DFT results

According to r2SCAN+rVV10, NaOH·3H2O in Pc has an energy of formation of -1.2 eV per atom.

At the HSEsol level, hexagonal BaMgTeSe in P6_3mc shows an energy of formation of -1.6 eV per atom.

According to r2SCAN, ZrOs2 in P63/mmc has an energy of formation of -0.4 eV per atom.

According to r2SCAN, orthorhombic BaNiC2 in Amm2 has an energy of formation of -0.1 eV per atom.

According to r2SCAN+rVV10, orthorhombic perovskite bismuth indate in Pna2_1 has an energy of formation of -1.6 eV per atom.

At the r2SCAN+rVV10 level, orthorhombic Cs2Ag2CrS4 in Fddd shows an energy of formation of -0.8 eV per atom.

At the r2SCAN level, orthorhombic PbHfF6 in Cmme shows an energy of formation of -3.5 eV per atom.

According to r2SCAN, monoclinic Pd5Ag2ZnSn2 in C2/m has an energy of formation of -0.4 eV per atom.